Computed values

In5S7 (space group C2/m); r2SCAN; mean Bader charge (In): 1.35 e; mean Bader charge (S): -0.96 e
RbCo2O4 (space group Pmmn); r2SCAN+U; mean Bader charge (Rb): 0.88 e; mean Bader charge (Co): 1.58 e; mean Bader charge (O): -1.01 e